First-principles data

1. Pb<sub>2</sub>LaF<sub>11</sub> (Ibam): r²SCAN mean atoms-in-molecules (AIM) charge on Pb 2.59 e, mean atoms-in-molecules (AIM) charge on La 2.45 e, mean atoms-in-molecules (AIM) charge on F -0.69 e
2. YCrSnO6 (Cc): HSE size of the largest magnetic moment inside any chromium atomic sphere 0.99 μ_B